DFT results

1. dangling bond on Si back-bonded to one Ge, one O and one Si near the interface between SiO2 and Si0.5Ge0.5(001) strained to the Si lattice, 0.7 Å into the Si0.5Ge0.5 from interface 2, total charge 0, reaction: Si-H + H2O → Si-OH + H2: RPBE (remark: one path at one site in one model; an end point may not be fully relaxed; not checked against measurements) ETS − EIS 1.55 eV, reverse energy barrier 1.37 eV, energy difference between final and initial states, E_f − Ei 0.19 eV
2. Ga-Zn-O in the amorphous phase (Ga:Zn at. ratio 5:1), O atom (bonded to 3 Ga; 3.05 Å from the defect) at an O vacancy holding two H (charge +2; as one H on metal and a hydroxyl; the missing O was bonded to 2 Ga and 1 Zn; nearest metals Ga at 1.8 Å, Ga at 2.1 Å, Zn at 2.5 Å, Ga at 2.9 Å and Ga at 3.1 Å): LAK on r²SCAN geometries (remark: such values missed their lab check; a learned potential made the glass) ¹⁷O C_Q 5.81 MHz